Computed values

diffusion of the pair of substitutional O and a vacancy on N sites along the Σ17 (410)[001] symmetric tilt grain boundary in rock-salt TiN by GGA-PBEsol (remark: not checked against measurements) -> E_segr vs the same defect in bulk TiN (<0 = bound) -0.33 eV